First-principles data

Task: estimate the r2SCAN result for LaScIr (P4/nmm).
Answer: ρ0 × λ (∥ c) 8.144 10⁻¹⁶ Ω m²

Q: What does PBEsol give for AgNiP (P4/nmm, No. 129)?
A: The ρ0 × λ (∥ c) is 10.35 10⁻¹⁶ Ω m².

Q: What does PBEsol give for YTa2Ge2 (I4/mmm, No. 139)?
A: The ρ0 × λ (∥ c) is 30.83 10⁻¹⁶ Ω m².

Task: estimate the r2SCAN result for MgLuAu2Zn2 (P-3m1, No. 164).
Answer: ρ0 × λ (∥ c) 12.23 10⁻¹⁶ Ω m²